At the GFN1-xTB (tight binding) level, MoZrS$_4$ (Cmmm) (remark: doubtful: it relaxed to a cell whose proportions differ from the given one's by over 8%) shows a density of states within about 0.2 eV of the Fermi level of 1.380 states/eV per atom.
At the WC level, pyrite-type nickel disulfide (Pa-3) shows a density of states within about 0.4 eV of the Fermi level of 0.702 states/eV per atom.
At the GFN1-xTB (tight binding) level, ScB$_7$N$_8$ (Amm2) shows a volume of 8.7 Å³ per atom.
At the PBE level, Fe$_3$Co$_3$S$_8$ (R-3m) (biaxially strained by +1.5% in the (0001) plane) shows a lattice constant a of 6.610 Å, a lattice constant c of 16.42 Å, a density of 4.816 g/cm³, a mean distance to the nearest neighbour of 2.174 Å, a shortest distance from S to its first shell of neighbours of 2.121 Å and a longest distance from S to its first shell of neighbours of 2.312 Å.
At the MACE-MPA-0 (machine-learned potential) level, BeSnCTe (I2$_1$2$_1$2$_1$) (external pressure of 3 GPa) shows a volume of 18.4 Å³ per atom.
At the PBEsol level, Fe$_3$Sn (Pm-3m) shows a bulk modulus of 171 GPa.
According to r2SCAN+rVV10, Ta$_3$SnS$_6$ (P6$_3$/mcm) (remark: doubtful: it includes the strain energy of another functional's geometry) has a formation energy of -1.18 eV per atom.
At the vdW-DF level, SrCaTi2O6 (I-42m) (at 12 GPa) shows a volume of 11.4 Å³ per atom.